First-principles data

Task: estimate the r2SCAN result for orthorhombic B₂Cr₂Si (space group Pmmn).
Answer: largest atomic moment 1.15 μB, magnetisation 0.00 T, size of the spin polarisation at Fermi level 0.0 % and lead of parallel spins over the best other order -36 meV per magnetic atom